First-principles data

HSE06 with spin–orbit coupling predicts that holes in Pd(NO3)2 (space group P21/c) has a thermopower at 300 K for a doping level of 1e+18 cm⁻³ of 731 μV/K, a thermopower at 300 K for a doping level of 1e+19 cm⁻³ of 533 μV/K, a thermopower at 300 K for a doping level of 1e+20 cm⁻³ of 335 μV/K and a thermopower at 300 K for a doping level of 1e+21 cm⁻³ of 142 μV/K.
r2SCAN with spin–orbit coupling gives free carriers (electrons) in ordered Ba0.5Ca0.5O2 (space group P-1, #2) a maximum PF/τ at 300 K of 5.5 ×10¹⁰ W/(m K² s), a maximum PF/τ at 600 K of 18 ×10¹⁰ W/(m K² s) and a maximum PF/τ at 900 K of 32 ×10¹⁰ W/(m K² s).